DFT results

Formula & Symmetry & Case & Method & Remark & Result \\
\hline
clean MgO(100) & - & C atom (bonded to 3 H and C; one of 2 alike) of intact adsorbed acetylacetone (enol), θ = 0.71 nm⁻² & PBEsol ΔSCF on r2SCAN+rVV10 geometries & at best metastable, as a reacted form is lower & core-level C 1s binding energy (from the vacuum level of the adsorbate-free surface, calibrated to one measured line) 290.40 eV \\
reduced-density amorphous InGaZnO$_{4}$ (ρ = 5.53 g cm⁻³) & - & O atom (bonded to 4 In at 2.05 to 2.25 Å), no defects, quench #5 & r2SCAN with semicore states & such values missed their lab check; a learned potential made the glass & quadrupole coupling C_Q of ¹⁷O -1.53 MHz \\
Rh & Fm$\bar{3}$m & H$_{i}$ migration & PBEsol on rescaled r2SCAN geometries & the same calculation in r2SCAN missed its lab check on activation energies & migration barrier for diffusion in three dimensions (without zero-point energy) 0.49 eV; migration barrier for diffusion in three dimensions (with zero-point energy from r2SCAN) 0.56 eV \\
the reaction SiHCl2* → SiHCl* + Cl* on Si-terminated hexagonal MoSi2(10-11) & - & - & r2SCAN+rVV10//rev-vdW-DF2 & the same calculation in rev-vdW-DF2 missed its lab check & activation barrier from the adsorbed reactant 0.06 eV \\
CsCl-type NiAl(110) with one adsorbed Si atom per cell & - & 93 Å² surface cell & r2SCAN + Boltzmann transport & this method missed its lab check on pure metals & diffuseness 1 - p of electron scattering (share of drift momentum lost, 0 if specular) 0.554; added resistivity times thickness per surface of a thick film (averaged over current directions) 7.67 μΩ cm nm; added resistivity times thickness per surface of a thick film (current along [001]) 5.45 μΩ cm nm; added resistivity times thickness per surface of a thick film (current along [1-10]) 9.90 μΩ cm nm; diffuse-scattering cross-section per defect 32.4 Å²; rise in resistivity times thickness over the clean surface's, scaled to one defect per nm² 4.49 μΩ cm nm \\
Ti adatom on free-standing graphene with a divacancy & - & - & RPBE on r2SCAN+rVV10 geometries & not checked against measurements; leaving the opening costs more & barrier to pass through the sheet from where it lands 1.25 eV \\
dissociation step *CH$_{2}$CH → *CH$_{2}$ + *CH on the (111) facet of Cu & - & - & r2SCAN+rVV10//rev-vdW-DF2 & not checked against measurements & reaction energy (each species adsorbed separately) 1.35 eV \\
rutile SnO$_{2}$ & P4$_{2}$/mnm & F atom occupying an O lattice site (F$_{O}$), defects of charge +1 at 1×10²⁰ cm⁻³, 300 K, single-mode relaxation time approximation, no scattering by free electrons or holes & PBEsol (partly with r2SCAN force constants) + T-matrix and Boltzmann transport & the same calculation in r2SCAN missed its lab check on dopants that give free carriers; the defect's scattering is probably a little low & phonon frequency (below which 50% of the heat is carried) 2.9 THz; phonon mean free path (below which 50% of the heat is carried) 64 nm \\
clean Si(001)-2×1, with one Sn atom just under the site & - & reaction AsH3(g) → AsH2* + H* (dissociative adsorption) at the two atoms of one dimer (bare Si and bare Si), 2.36 nm² cell & rev-vdW-DF2//r2SCAN+rVV10 & r2SCAN+rVV10 missed its lab check on barriers & transition-state energy (relative to the separated reactants) -0.25 eV; reverse barrier 1.98 eV \\
aqueous [Cu(C5H7O2)(H2O)4]⁺ & - & octahedral, doublet, ligand bound by 2 carbonyl O; ligand, in any protonation state: acetylacetonate & B3LYP-D4/C-PCM with no outer waters & - & bond length from Cu to the ligand's carbonyl O 1.937 Å; shortest bond length from Cu to water 2.058 Å; longest bond length from Cu to water 2.419 Å \\
CH$_{2}$CCH$_{2}$ adsorbate on Ir(111) & - & - & RPBE//rev-vdW-DF2 & the same calculation in rev-vdW-DF2 missed its lab check & adsorption energy (negative if bound) -1.57 eV; formation energy (against CH4(g) and H2(g)) 3.27 eV \\
MoP & P-6m2 & free-standing 1.78 nm thick (11-20) film, 11 atomic layers & PBEsol on rescaled r2SCAN geometries & this method missed its lab check on elements' work functions & work function 4.63 eV \\
aqueous cleavage of the Si-Si bond of Si(SiH3)(CH3)(OH)-SiH3 (a cluster model of silicon with carbon) by F⁻ & - & microsolvated by 3 extra waters, 1 mol/L etchant, associative route & LC-ωPBE-D3(BJ)/SMD//B3LYP-D4 & this method missed its lab check & Gibbs energy of the product complex relative to the separated reactants (25 °C) -47.1 kJ/mol \\
SiF$_{3}$I_ads → SiF$_{3}$_ads + I_ads step on the Ru/Si-terminated surface of CsCl-type RuSi(110) & - & - & r2SCAN+rVV10//rev-vdW-DF2 & the same calculation in rev-vdW-DF2 missed its lab check & activation barrier from the adsorbed reactant 0.37 eV; energy of the transition state relative to the gas-phase reactant -0.24 eV \\
SiHCl2 adsorbed on Si-terminated PtSi(011) (axes b < a < c) precovered with 5.1 F per nm² & - & supercell area of 1.58 nm² & rev-vdW-DF2 & this method missed its lab check on clean surfaces & formation energy (against HCl(g), SiH4(g) and H2(g)) -2.04 eV; change in adsorption energy from the clean surface (positive if weaker) 0.58 eV \\
isolated neutral Al–I diatomic system & - & lowest state identified, atoms colliding head-on, vs. initial relative kinetic energy & scalar-relativistic ωB97M-V & not checked against measurements & distance of closest approach (at 1000 eV) 0.549 Å; distance of closest approach (at 3000 eV) 0.3683 Å \\